Calculations on Fe2CoNi (No. 139) with PBEsol yield a lattice parameter a of 3.553 Å, a c lattice constant of 6.849 Å, a volumetric mass density of 8.809 g cm⁻³ and a nearest-neighbor distance averaged over all atoms of 2.467 Å.

With PBEsol, we obtain for a sheet of ZrTiSe4 a lattice parameter a of 3.599 Å, a unit cell dimension b of 6.223 Å, a nearest-neighbor distance averaged over all atoms of 2.575 Å, a thickness between the outermost atoms of 3.203 Å, a shortest Se–neighbor distance in the first coordination shell of 2.559 Å and a longest Se–neighbour distance in the first coordination sphere of 2.655 Å.

Calculations on Ni3Nb2O8 (No. 15) with PBE+U yield a lattice parameter a of 9.689 Å, a unit cell dimension b of 6.648 Å, a c lattice constant of 9.539 Å and a β angle of the conventional unit cell of 107.7 °.

Calculations on C (Fd-3m) with rVV10 yield a lattice parameter a of 3.584 Å, a volumetric mass density of 3.465 g cm⁻³, a nearest-neighbor distance averaged over all atoms of 1.552 Å and a shortest C nearest-neighbor distance of 1.552 Å. In the lab, it shows a = 3.567 Å (diamond, 298 K, natural specimen, X-ray diffraction) and a density of 3.5 g/cm³ (diamond, 300 K).

With PBE, we obtain for gamma-copper(I) iodide (No. 216) ((111) in-plane biaxial strain of +1%) (remark: doubtful) a lattice parameter a of 6.136 Å, a nearest-neighbor distance averaged over all atoms of 2.652 Å, a shortest I–neighbor distance in the first coordination shell of 2.652 Å and a strain along the (111) plane normal of -0.729 %. In experiments on unstrained CuI (zincblende (B3), F-43m), a = 6.04 Å (298 K).

With PBE, we obtain for Sr2ZrTiO6 (No. 25) a lattice parameter a of 4.060 Å, a unit cell dimension b of 8.034 Å, a c lattice constant of 4.179 Å, a volumetric mass density of 4.998 g cm⁻³ and a nearest-neighbor distance averaged over all atoms of 2.094 Å.

Calculations on Be15Hf6Co8 (No. 225) with PBE yield a lattice parameter a of 10.93 Å.

Calculations on Hf9V4Si (No. 194) with PBE yield a lattice parameter a of 8.491 Å and a c lattice constant of 8.677 Å.